First-principles data

r2SCAN run on La2Pt2O7 (space group Fd-3m) finished: net magnetic moment μ = 0.00 Bohr magnetons per atom
the RPA on the spins' coupling (on r2SCAN+U's orbitals) run on Al4V2O9 (space group P-3c1) (remark: too small to rank the orders) finished: energy of antiparallel relative to parallel spins in the random phase approximation = -2 meV per magnetic atom
r2SCAN run on Fe6CoAl (space group R-3m) finished: net magnetic moment μ = 2.13 Bohr magnetons per atom
r2SCAN run on calcium thiocyanate (100) (space group C2/c) finished: ionisation energy = 6.69 eV